DFT results

When SrGaAl2Si (P-3m1, no. 164) (uniaxial strain ∥ [1-100]: +1%) is calculated with DFT-r2SCAN, the average lateral strain is -0.325 %.

When AlB5N6 (R32) (-1.6% uniaxial strain along [11-20]) is calculated with PBE+D3(BJ), the average lateral strain is 0.688 %.

When LaPd2Ge2 (I4/mmm, no. 139) (uniaxial strain ∥ [001]: -3%) is calculated with DFT-r2SCAN, the average lateral strain is 1.222 %.

When Ti2GaAl (P4/mmm, no. 123) (uniaxial strain ∥ [110]: +4.5%) is calculated with DFT-PBE, the average lateral strain is -1.288 %.